Calculated properties

Formula, Case, Method, Bonded I–C distance [Å], I–Hf(surf) bond length [Å], Perpendicular height above the outermost heavy atom of the adsorbate-free substrate [Å]
hydroxylated m-HfO2(-111) slab with 2.3 singly coordinated and 2.3 bridge-bonded OH groups per nm² of surface, "I atom (bonded to C, and to Hf of the surface) of intact adsorbed EtI, coverage 0.76 per nm²", r2SCAN+rVV10, 2.18, 3.20, 1.5